First-principles data

Task: estimate the r²SCAN+rVV10 result for Ba2LaN2Cl in Pc.
Answer: D_calc 5.53 g cm⁻³ and atomisation energy per atom 4.87 eV/atom

Task: estimate the r2SCAN result for intermetallic AgAl2 in Cmcm.
Answer: D_calc 5.38 g cm⁻³, atomisation energy per atom 3.26 eV/atom and electronic density of states at the Fermi level N(EF) 0.425 per eV per atom